PBEsol gives BaMgAsBr [P4/nmm] an elastic constant C13 of 22.94 GPa, an elastic constant C33 of 47.05 GPa, an elastic constant C44 of 15.43 GPa, a Poisson's ratio (Hill average) of 0.278, a longitudinal speed of sound in a polycrystal of 3.545 km/s and a transverse speed of sound in a polycrystal of 1.966 km/s.

PBEsol predicts that Mg2CuAlSe4 [I-42m] has an elastic constant C13 of 49.79 GPa, an elastic constant C33 of 78.03 GPa, an elastic constant C44 of 24.91 GPa, a Poisson's ratio (Hill average) of 0.348, a longitudinal speed of sound in a polycrystal of 4.590 km/s and a transverse speed of sound in a polycrystal of 2.214 km/s.

PBEsol predicts that Ga₃Al₄As₇ [R3m] has an elastic constant C13 of 35.73 GPa, an elastic constant C33 of 141.5 GPa, an elastic constant C44 of 36.15 GPa, a Poisson's ratio (Hill average) of 0.258, a Vickers hardness (empirical estimate) of 6.197 GPa and a longitudinal speed of sound in a polycrystal of 5.355 km/s.

vdW-DF2 gives Cs₂AuF [R-3m] an elastic constant C13 of 16.78 GPa, an elastic constant C33 of 30.81 GPa, an elastic constant C44 of 13.72 GPa, a Poisson's ratio (Hill average) of 0.340, a longitudinal speed of sound in a polycrystal of 2.353 km/s and a transverse speed of sound in a polycrystal of 1.159 km/s.